DFT results

Crystal, System, Functional, Remark, Result
reaction MoO(acac)2* → MoO(acac)* + acac* on Mo(110), acac: acetylacetonate, r²SCAN+rVV10//rev-vdW-DF2, "the same calculation in rev-vdW-DF2 missed its lab check; the barrier may be far too high, as the path may not begin at the reactant's lowest pose", energy barrier for the surface reaction from the adsorbed initial state 0.56 eV
reaction Ru(EtCp)2* → Ru(EtCp)* + (EtCp)* on Ru(0001) precovered with 3.8 NH per nm², periodic surface cell of 1.59 square nanometres, rev-vdW-DF2, "this method missed its lab check on clean surfaces' barriers; a lower path, on which other bonds change too, may exist; the path may rise further; only an estimate, as no saddle converged", "energy barrier for the surface reaction from the adsorbed initial state 1.94 eV; transition-state level on the energy profile, with the gas-phase reactant as zero 0.97 eV"